Computed values

formula	space group	case	observed	method	result
lithium copper vanadium sulfide LiCu2VS4	P-42m, #111	temperature: 300	-	r2SCAN meta-GGA	lattice thermal conductivity along the most conductive direction at 300 K (BTE, r2SCAN) 10.33 W m⁻¹ K⁻¹; direction-averaged phonon thermal conductivity of the isotopically pure crystal at 300 K from the Boltzmann transport equation with r2SCAN 8.30 W m⁻¹ K⁻¹; fractional four-phonon contribution to the inverse lifetime of heat-carrying phonons at 300 K from Boltzmann transport theory at the r2SCAN level 15 %; thermal-conductivity-weighted median phonon mean free path at 300 K from r2SCAN BTE calculations 86.5 nm
BN	F-43m	temperature: 300	thermal conductivity = 7.4 W/(cm K) (zincblende)	r2SCAN meta-GGA	lattice thermal conductivity along the most conductive direction at 300 K (BTE, r2SCAN) 850.32 W m⁻¹ K⁻¹; direction-averaged phonon thermal conductivity of the isotopically pure crystal at 300 K from the Boltzmann transport equation with r2SCAN 1881.94 W m⁻¹ K⁻¹; fractional four-phonon contribution to the inverse lifetime of heat-carrying phonons at 300 K from Boltzmann transport theory at the r2SCAN level 1 %; thermal-conductivity-weighted median phonon mean free path at 300 K from r2SCAN BTE calculations 316.8 nm; lattice contribution to the thermal conductivity along a at 300 K (Boltzmann transport, r2SCAN functional) 850.32 W m⁻¹ K⁻¹; b-axis κ_l at T = 300 K obtained by solving the BTE with the r²SCAN functional 850.32 W m⁻¹ K⁻¹
Dy2OS2	Pnma	-	-	r2SCAN meta-GGA	lattice thermal conductivity along the most conductive direction at 300 K (BTE, r2SCAN) 7.06 W m⁻¹ K⁻¹; thermal-conductivity-weighted median phonon mean free path at 300 K from r2SCAN BTE calculations 42.3 nm; direction-averaged phonon thermal conductivity of the isotopically pure crystal at 300 K from the Boltzmann transport equation with r2SCAN 4.39 W m⁻¹ K⁻¹; fractional four-phonon contribution to the inverse lifetime of heat-carrying phonons at 300 K from Boltzmann transport theory at the r2SCAN level 5 %
Ba2CN2Br2	C2/m, #12	temperature: 300	-	r2SCAN meta-GGA	lattice thermal conductivity along the most conductive direction at 300 K (BTE, r2SCAN) 2.55 W m⁻¹ K⁻¹; lowest directional κ_L at 300 K (r2SCAN, phonon BTE) 1.94 W m⁻¹ K⁻¹; highest-to-lowest directional ratio of lattice thermal conductivity κ_l at 300 K obtained by solving the BTE with r2SCAN force constants 1.31; direction-averaged phonon thermal conductivity of the isotopically pure crystal at 300 K from the Boltzmann transport equation with r2SCAN 2.19 W m⁻¹ K⁻¹; mean fractional phonon linewidth ⟨Γ/ω⟩ at T = 300 K from r²SCAN 3.2 %; relative coherence contribution to the lattice thermal conductivity at 300 K (r2SCAN) 6 %